Calculated properties

We ran HSE06 on the ZrZn2Ge2(001) surface (space group #63) (5.7 Å thick) (remark: doubtful: it includes the strain energy of another functional's geometry) and found that its γ_surf is 1.41 J/m^2.
We ran LDA on a neutral H interstitial defect (H_i) in ordered Hf0.5Ti0.5GeO4 (space group #44) (24-site supercell) (remark: doubtful) and found that its net spin magnetisation per cell is 0.017 Bohr magnetons and its maximum local spin moment is 0.014 Bohr magnetons.
When the ZnZr2N(001) surface (space group #63) (6.6 Å thick) is calculated with HSE06 (remark: doubtful: it includes the strain energy of another functional's geometry), the γ_surf is 1.68 J/m^2.
When RhLaLiSi2 (space group #22) is calculated with PBEsol+DMFT, the maximum PM-phase persistent d-shell moment is 0.090 Bohr magnetons, the largest unscreened (instantaneous) d-shell local moment is 1.173 Bohr magnetons and the effective mass enhancement is 1.054.
We ran HSE06 on the (010) surface of WMoGe2Si2 (space group Amm2) (4.6 Å film) (remark: doubtful) and found that its electronic DOS in a window of about ±0.2 eV centered on the Fermi energy is 0.389 states/eV per atom.
When the AgNaC2(110) surface (space group #123) (10.5 Å thick) is calculated with r2SCAN, the E_vac − E_VBM is 5.41 eV.
When ordered W0.625Mo0.375 (space group #25) is calculated with PBEsol, the electronic DOS in a window of about ±0.4 eV centered on the Fermi energy is 0.541 states/eV per atom.
When Al4Ir2Ru5CoTi4 (space group #44) (intermediate defect pair) is calculated with PBEsol, the electronic DOS in a window of about ±0.4 eV centered on the Fermi energy is 0.289 states/eV per atom and the energy of the pair relative to the two isolated defects is 0.189 eV.